YbMn2Pb2 in I4/mmm by DFT-PBEsol (remark: not the ground state; without LO-TO splitting) → highest optical phonon frequency at Γ 215 1/cm
Sr2Si3 in Cmcm, +2.4% biaxial strain in the (001) plane, other dimensions held by DFT-r2SCAN → mean nearest-neighbour distance 2.780 Å, min. Si–1NN distance 2.373 Å, maximum distance from Si to its first-shell neighbors 2.445 Å